Computed values

| Formula | Space group | Theory | Remark | Result |
|---|---|---|---|---|
| ordered ScAs0.5P0.5 | R-3m | DFT-HSE06 | - | calculated electronic band gap 0.00 eV |
| Cl6HgMnTl2 | C2/m | r2SCAN+U+rVV10 | - | average partial charge on thallium by Bader partitioning 0.78 e; average partial charge on mercury by Bader partitioning 0.97 e; average partial charge on manganese by Bader partitioning 1.47 e; average partial charge on chlorine by Bader partitioning -0.67 e |
| CoLa8Pt2Rh | P2/m | DFT-r2SCAN | - | partial DOS of La 5d states at E_F per eV and La atom 0.77; partial DOS of La 4f states at E_F per eV and La atom 0.075; partial DOS of Co 3d states at E_F per eV and Co atom 0.24; partial DOS of Rh 4d states at E_F per eV and Rh atom 0.12; partial DOS of Pt 5d states at E_F per eV and Pt atom 0.079 |
| IrNiRh | Imm2 | DFT-r2SCAN | metallic, and in good metals electrons carry most of the heat | Pugh ratio (K/G) 2.04; compressional wave velocity 5.68 km/s; shear wave velocity 3.09 km/s; average sound speed v_avg 3.45 km/s; Debye temperature 438 K; minimum lattice thermal conductivity 1.2 W/m-K |
| K2MgO6Se2 | R-3m | DFT-r2SCAN | - | V/N 14.8 Å^3/atom |
| Bi2S8Sn3 | C2/m | r2SCAN+rVV10 | - | bulk modulus 31.9 GPa |
| K8Sb2Te | Immm | r2SCAN+rVV10 shifted to the HSE06 gap | - | refractive index along the a axis at 589 nm 2.79; refractive index at 589 nm for light polarized along b 2.81; RI at 589 nm (along c) 3.00 |
| C13H9CdN5S5 | P-1 | r2SCAN+rVV10 | - | stiffness matrix element C44 4.3 GPa; stiffness matrix element C55 5.6 GPa; stiffness matrix element C66 5.8 GPa; stiffness matrix element C14 -0.2 GPa; stiffness matrix element C15 0.3 GPa; stiffness matrix element C16 0.8 GPa |
| C2H7N7O | P21/c | r2SCAN+rVV10 | - | carbon 2p occupation number per atom 1.8; barycentre of the filled part of the C 2p band referenced to the valence band edge E_v -6.40 eV; hydrogen 1s occupation number per atom 0.5; barycentre of the filled part of the H 1s band referenced to the valence band edge E_v -7.87 eV; oxygen 2p occupation number per atom 4.8; barycentre of the filled part of the O 2p band referenced to the valence band edge E_v -3.08 eV |
| Br2FLa | R3m | r2SCAN+rVV10 | - | energy separation ΔE to the next valence band 0.19 eV |
| As7Ca2Co12 | P-6 | DFT-r2SCAN | - | free-carrier plasma frequency 1.59 eV; rms Fermi velocity ⟨v_F²⟩^(1/2) 2.20 ×10⁵ m/s; product of resistivity and mean free path 46.3 ×10⁻¹⁶ Ω m²; lowest plasma frequency ω_p 1.01 eV; ω_p,max 2.37 eV; resistivity–mean free path product along the best axis 22.8 ×10⁻¹⁶ Ω m² |
| Gd3O10Os2 | P-1 | DFT-r2SCAN | - | oxygen 2p occupation number per atom 4.8; occupied O 2p band centre relative to E_F -3.80 eV |
| CsCuSe3Ti | P21/m | DFT-HSE06 | - | calculated electronic band gap 0.72 eV |
| Sc4Pd2AuZn | R-3m | DFT-r2SCAN | - | incompressibility 108 GPa |
| AuFrNpSe3 | Cmcm | r2SCAN+rVV10 | - | DOS effective mass m_d* of the conduction band 6.2 m_e; conduction band effective density of states N_c at 300 K 3.8e+20 cm^-3; ΔE to next CB (same spin) 0.00 eV; separation between E_c↑ and E_c↓ 0.88 eV; hole effective mass 1.1 m_e; hole DOS mass m_dh 1.3 m_e |
| La4AsS3 | Pm-3m | r2SCAN+rVV10 | - | C_abs/V of a small sphere in water (400–700 nm) 18 μm²/μm³; C_abs/V of a small sphere in water (700–1350 nm) 29 μm²/μm³ |